Simulation summary

When an O atom (bonded to H and C, and to W of the surface) of intact adsorbed acetic acid on pristine tungsten (110) substrate (areal coverage of 0.88 per square nanometer) is calculated with r2SCAN ΔSCF on r2SCAN+rVV10 geometries (remark: not checked against measurements; at best metastable, as a reacted form is lower), the oxygen 1s binding energy plus the work function of the adsorbate-free surface, relative to the 1s binding energy of oxygen bonded to hydrogen and carbon in AcOH vapor is -1.88 eV, the initial-state part of the O 1s shift (relative to O bonded to H and C in gaseous AcOH, after adding the adsorbate-free surface's work function) is 1.45 eV and the final-state (screening) part of the O 1s shift (relative to O bonded to H and C in gaseous AcOH, after adding the adsorbate-free surface's work function) is -3.33 eV.
We ran HSE06 ΔSCF on the mean line of the regular O atoms inside the amorphous Al2O3 in a stack of orthorhombic HfO$_2$(100) film on an amorphous Al$_2$O$_3$ substrate (remark: one small model of the interface; the band offset between the layers probably has the wrong sign) and found that its O 1s core-level shift relative to the mean binding energy inside orthorhombic HfO$_2$ is 0.74 eV.
When Ti on Ge's site in rutile GeO2 [P42/mnm] (charge 0, atom: O with 2 Ge at 1.88 to 1.90 Å and 1 Ti at 1.93 Å, 1.9 Å from the defect) is calculated with r2SCAN ΔSCF (remark: such values missed their lab check), the ΔE$_B$(O 1s) relative to the perfect crystal is -0.33 eV, the initial-state O 1s binding-energy shift with respect to the pristine crystal is -0.14 eV and the final-state relaxation contribution to the O 1s BE shift from the perfect-lattice value is -0.19 eV.
When an O atom (neighbours Zn at 1.92 Å (which has 4 O), Zn at 2.00 Å (5 O), In at 2.02 Å (4 O); 2.41 Å from the defect) at an O vacancy holding one H (charge -1; as H on metal; the missing O was bonded to 1 Ga and 2 Zn; nearest metals Ga at 1.5 Å, Zn at 1.7 Å, Zn at 1.8 Å, Zn at 2.7 Å and Ga at 3.3 Å) in amorphous In-Ga-Zn oxide (In:Ga:Zn = 1:3:6) is calculated with HSE06 ΔSCF on r2SCAN geometries (remark: not checked against measurements; a learned potential made the glass; metals trap two of the electrons, and in HSE06 such forms are almost never as stable as charge +1; without the cell's charged background, about 0.2 eV higher per unit of positive charge), the O 1s chemical shift in binding energy, referenced to the average of all O sites in the defect-free film is -0.68 eV.
When an O atom (bonded to N) of intact adsorbed N2O on bare Si(100), with buckled dimers (p(2×2)) (coverage 0.85 per nm²) is calculated with r2SCAN ΔSCF on r2SCAN+rVV10 geometries (remark: not checked against measurements; at best metastable, as a reacted form is lower; less sure, as electrons probably drifted into a level that the hole pulls down), the O 1s core-level shift with respect to N-bound O in gaseous N$_2$O is -5.96 eV and the core-hole screening part of the O 1s CLS relative to O bonded to N in an isolated N$_2$O molecule is -3.75 eV.
We ran PBEsol ΔSCF on r2SCAN geometries on an O atom (bonded to 2 Hf at 2.01 to 2.16 Å and 1 Mo at 2.14 Å; 2.1 Å into the monoclinic HfO2(010) from the electrode's outer plane) in a stack of monoclinic HfO$_2$(010) film with Mo(110) top and bottom electrodes and 5.6 × 10¹⁴ cm⁻² of extra oxygen (remark: atoms' shifts narrowly missed their lab check; one small model of the interface; the shift's zero is unsure by a few tenths of an eV) and found that its O 1s peak shift towards higher binding energy from the average position in monoclinic HfO$_2$(010) at 3 to 5.5 Å from the metal surface is -0.94 eV, its O 1s initial-state shift with respect to the average binding energy in monoclinic HfO$_2$(010) at 3–5.5 Å from the metal is -0.46 eV and its ΔBE_final-state(O 1s) (reference: mean line in m-HfO$_2$(010), 3–5.5 Å from the metal) is -0.48 eV.
When an O atom (bonded to 2 Ti at 2.12 to 2.32 Å and 2 Zr at 2.13 to 2.17 Å; 2.9 Å from the defect's centre; 1.6 Å into the orthorhombic Hf0.5Zr0.5O2 from the electrode's outer plane that the polarization points towards) at Al on Ti's site (in the electrode's outer plane that the polarization points towards) in a stack of orthorhombic Hf$_{0.5}$Zr$_{0.5}$O$_2$ capacitor with TiN(111) electrodes is calculated with LAK ΔSCF on r2SCAN geometries (remark: atoms' shifts narrowly missed their lab check; one small model of the interface; includes a wider rearrangement of the stack; atoms move off their sites; the stack's own moments are left out), the O 1s BE shift vs. the same atom without the defect is -0.36 eV.
We ran HSE06 ΔSCF on an O atom (bonded to 3 Al at 1.70 to 2.01 Å; 2.6 Å from the defect's centre; 2.9 Å into the amorphous Al2O3 from the interface at the N face (000-1) of Al0.25Ga0.75N) at an O vacancy (charge 0; 1.1 Å into the amorphous Al2O3 from the interface at the N face (000-1) of Al0.25Ga0.75N) in a stack of Al$_2$O$_3$ on (0001) Al$_{0.25}$Ga$_{0.75}$N (remark: atoms' shifts narrowly missed their lab check; one small model of the interface; the glass has partly ordered; atoms move off their sites) and found that its oxygen 1s binding energy minus its average over the interior of the amorphous Al$_2$O$_3$ lacking the defect is -0.10 eV.